r2SCAN+rVV10 predicts that the etch step (*O)3Si(CH3) + HF(g) + HF(g) → (*O)3SiF + CH4(g) + HF(g) (HF replacing CH3, with a second HF as the proton's relay) on α-cristobalite SiO2(101) with 4.9 Si-CH3 per nm² (1.63 nm² cell) has a zero-point contribution to the activation barrier measured from the adsorbed reactant of -0.11 eV, a transition-state ZPVE relative to that of the separated reactants of 0.05 eV, a change in zero-point energy on co-adsorption of the two molecules before they react of 0.16 eV and a ZPE contribution to the overall reaction energy (reactants and products both separated) of 0.04 eV.